crystal  system  method  softest optical mode frequency at q = 0 (negative if unstable) [cm-1]
baddeleyite-type titanium dioxide  +1.5% biaxial strain in the (001) plane  r²SCAN  132.0